DFT results

We ran HSE06 on the germanium-vacancy pair (Ge(Al)–V(O)) in sapphire (alumina) (charge 0, spin 1/2, about C1 symmetry, nucleus: Al with 5 O at 1.85 to 1.97 Å, 2.91 Å from the atom with the most spin) (remark: the sign means little, as η is near 1) and found that its ²⁷Al quadrupolar coupling constant is 2.18 MHz and its η is 0.94.
When a nitrogen self-interstitial (N(i)) in w-aluminum nitride (charge +2, spin 1/2, about C1 symmetry, nucleus: Al with 4 N at 1.82 to 1.99 Å, 2.54 Å from the atom with the most spin) is calculated with HSE06, the ²⁷Al quadrupolar coupling constant is 21.1 MHz, the η is 0.22, the integrated spin magnetization in the atom's Voronoi volume is 0.021 electrons, the l = 0 projected spin population in the atom's PAW sphere is 0.004 electrons, the p-orbital spin population in the atom's PAW sphere is 0.010 electrons and the integrated d spin density inside the atomic PAW sphere is 0.006 electrons.